Simulation summary

Q: What does r2SCAN meta-GGA give for the point defect Zn_In in Ag₅In₂Sn (space group Pmmm) (with 12.5% zinc)?
A: The lattice parameter a is 4.148 Å, the b lattice parameter is 4.250 Å, the lattice constant c is 8.797 Å, the average distance from the dopant site to its 12 nearest neighbors is 2.955 Å and the relative variation of the volume per atom is -1.438 %.